{"formula": "the gas-phase abstraction PtF6 + SiCl3 → PtF5 + SiCl3F", "xc": "ωB97X-D3(BJ)", "Hirshfeld charge of Pt in the first product [e]": 1.01, "d(Si–F) of the new bond in the second product [Å]": 1.58, "Mayer bond order of the new Si-F bond in the second product": 1.18, "q_Hirshfeld(Si) in product 2 [e]": 0.42}